First-principles data

With hybrid DFT (HSE06), we obtain for the Mg-W pair (Mg_Hf–W_Hf) in ordered Hf0.5Zr0.5O2 (space group Pc, monoclinic) (atomically ordered alloy, global-minimum geometry for each charge state q) (remark: the supercell may bias an open shell's anisotropy; not checked against measurements) a formation energy change ΔE_form at the VBM for defect charge -1 and a -1.5% hydrostatic change in cell volume of -66 meV, a formation energy change ΔE_form at the VBM for defect charge -1 and a +1.5% hydrostatic change in cell volume of 55 meV, an E_form(ε_biax = -2%) − E_form(ε_biax = 0), (001) plane, q = -1, E_F = E_V of -195 meV, a ΔE^f (q = -1, E_F = E_v, σ ∥ [100], ε = -1%) of -39 meV and a ΔE^f (q = -1, E_F = E_v, σ ∥ [100], ε = +1%) of 25 meV. With rev-vdW-DF2, we obtain for the reaction Ni(dmap)2* → Ni(CH3N(CH3)CH2C(CH3)O)(dmap)* + H* on Al-terminated Ni2Al3(10-11) (dmap: 1-dimethylamino-2-propoxide) (remark: this method missed its lab check) an E_TS − E_IS, with the adsorbed reactant as initial state of 1.42 eV and an energy of the activated complex relative to the reactant in the gas phase of -3.97 eV. With RPBE//r2SCAN+rVV10, we obtain for the ligand transfer Cl* + Si(CH3)3(NMe2) → NMe2* + SiCl(CH3)3, which hands NMe2 to a top Mg atom (originally bonded to 5 Cl) on (10-14) MgCl2 surface (simulation cell with a 1.56 nm² cross-section parallel to the surface) (remark: not checked against measurements; includes a rearrangement after desorption) a desorption energy (E_des) of the gas-phase product of -1.49 eV. Calculations on the Hf-vacancy pair (Hf_Al–V_O) in rhombohedral AlLaO3 (space group R-3c, rhombohedral) (charge +1, atom: Al with 5 O at 1.90 to 1.91 Å, 1.9 Å from the defect) with r2SCAN ΔSCF (remark: such values missed their lab check, which had only other elements) yield an Al 2p core-level binding energy shift from the defect-free crystal of -0.28 eV, an initial-state contribution to the Al 2p core-level shift relative to the perfect crystal of 0.17 eV and a core-hole screening component of the aluminum 2p XPS chemical shift vs. the defect-free crystal of -0.45 eV.